Simulation summary

When w-GaN:Y with Y at 8.33% of cation sites ((0001) film at -3% biaxial strain, one quasi-random Ga44Y4N48 cell) is calculated with r2SCAN+rVV10 (remark: this method missed its lab check), the ε∞,⊥ is 5.42 and the high-frequency dielectric constant parallel to the c axis is 5.78.
When a free-standing (010) film of 6 cation layers cut from polar orthorhombic (Pca21) HfO2 (polar axis c, in-plane lattice relaxed, with areas as cut, bare) is calculated with one-shot HSE06 on r2SCAN+rVV10 orbitals and geometries (remark: this method missed its lab check; the k-mesh can miss a band edge), the ionisation energy from the bulk band edge (mean of both faces) is 8.70 eV.
When Bi2Pd2Sr (P4/nmm) (r2SCAN structure) is calculated with DFT-HSE06 (remark: without dispersion, so weakly bound layers or chains may lie too far apart), the average carrier speed at the Fermi level is 7.07 ×10⁵ m/s.
When the etch step (*Si)2(*SiH)SiF + H2O(g) → (*Si)2SiF(OH) + *SiH2 (H2O breaking the Si-Si dimer bond) on (2×1) Si(100) with H on every dimer atom, one each (1.18 nm² cell) is calculated with r2SCAN+rVV10 (remark: this method missed its lab check on barriers), the ΔE‡ relative to the adsorbed state is 1.09 eV, the ETS − E_separated reactants is 0.80 eV, the barrier height for the reverse reaction is 1.95 eV and the overall activation barrier (maximum energy increase from any state to a subsequent one) is 1.09 eV.
We ran a collision-limit estimate on PBE0-D3(BJ) on the gas-phase reaction IrCp(C2Me2)(CO) → IrCp(CO) + butyne (C2Me2: 2-butyne, butyne: 2-butyne) (remark: not checked against measurements; a ground state's spin is unsure) and found that its maximum possible log10 k∞ at 200 °C, k∞ in s⁻¹ is -7.2, its maximum possible log10 k∞ at 300 °C, k∞ in s⁻¹ is -2.5 and its maximum possible log10 k∞ at 400 °C, k∞ in s⁻¹ is 0.7.
When H at the Σ3 (112)[1-10] symmetric tilt grain boundary of bcc Mo (one solute atom per 0.73 nm²) is calculated with DFT-r2SCAN (remark: not checked against measurements), the FS segregation energy with the solute in its most stable site on either fracture surface, interstitial site in bulk Mo as zero (negative = bound) is -1.47 eV.
When the fourth intermediate in the aqueous cleavage of the Si-N bond of SiF3-N(SiH3)2 (a cluster model of silicon nitride) by HCl (3 further explicit waters, etchant at 1 mol/L, its parts already together, associative path; at this point: adduct) is calculated with ωB97M-V/SMD//B3LYP-D4, the WBI(Si–N_leaving) is 0.41, the central Si atomic charge (IAO) is 1.82 e and the charge of the departing N atom in the intrinsic atomic orbital basis is -1.09 e.
When the reaction Hf(OiPr)4 → C12H27HfO4* + H* (by C-H scission; Hf(OiPr)4 = tetraisopropoxohafnium) at a full inhibitor layer of bis(dimethylamino)dimethylsilane (bound by SiMe2(NMe2)2 → SiC4H12N* + C2H6N*; 1.3 per nm²) on W (110), bare (1.48 nm² cell) is calculated with r2SCAN+rVV10 (remark: not checked against measurements; an unconfirmed saddle; the inhibitors move aside, over an unknown barrier), the energy of the transition state with respect to the separated reactants is 0.45 eV, the ΔE‡ (from the adsorbed state) is 1.42 eV and the ETS(inhibited) − ETS(uninhibited), each at its best site is 3.80 eV.
When an O atom (bonded to 3 Ga; 2.50 Å from the defect) at interstitial H (charge -1; as H on metal; nearest metals Ga at 1.6 Å, Ga at 2.2 Å, Ga at 2.5 Å, Ga at 2.6 Å and Ga at 3.2 Å) in Ga2O3 (amorphous) is calculated with HSE06 on r2SCAN geometries (remark: such values missed their lab check; a learned potential made the glass; usually not the lowest form at this charge; includes a lasting rearrangement of the glass), the ¹⁷O QCC (C_Q) is 6.11 MHz.
We ran HSE06 on r2SCAN geometries on an In atom (bonded to 6 O; 3.49 Å from the defect) at an O vacancy holding two H (charge 0; as two H on metals; the missing O was bonded to 4 In; nearest metals In at 2.1 Å, In at 2.2 Å, In at 2.6 Å, In at 2.6 Å and In at 3.5 Å) in a-In-Ga-O (cation ratio In:Ga = 2:1) (remark: such values missed their lab check, which had only other elements; a learned potential made the glass) and found that its C_Q(¹¹⁵In) is -91 MHz.
When a top La atom (originally bonded to 9 F) carrying 1 hfac (the surface has 1 F fewer) on (0001) surface of LaF3 (1.33 nm² cell) is calculated with r2SCAN+rVV10, the Bader charge of the La atom is 2.39 e, the total ligand charge by Bader partitioning is -0.80 e, the La atom outward displacement is 0.05 Å, the shortest La-surface bond distance, d_min is 2.41 Å and the number of bonds still linking the La atom to the surface is 8.
We ran DFT-r2SCAN on a complex of a silicon-on-aluminum substitution and an aluminum vacancy in 2H-aluminum nitride (charge -2) (remark: such values missed their lab check, which had only other elements) and found that its ΔEB(Al 2p) relative to the perfect crystal (initial state, mean of 3 atoms 2.6 Å from the defect centre) is -0.98 eV, its defect-induced change in the 2p binding energy of one aluminum atom 2.7 Å from the center of the defect (initial-state model, relative to the perfect crystal) is -1.14 eV, its initial-state Al 2p ΔBE referenced to the defect-free host (1 atom, distance to defect center 3.4 Å, algebraic minimum over 2 nonequivalent sites at that distance) is -1.34 eV, its initial-state chemical shift of the aluminum 2p binding energy, referenced to the perfect lattice, for the atom with the higher value of 2 distinct kinds lying 3.4 Å from the centre of the defect is -1.18 eV, its defect-induced change in the 2p binding energy of one aluminum atom 4.0 Å from the center of the defect (initial-state model, relative to the perfect crystal) is -1.34 eV and its Al 2p BE(defective) − BE(pristine), initial state only, 2-atom mean for the lower-valued of 2 kinds of site at 4.1 Å from the defect centre is -1.38 eV.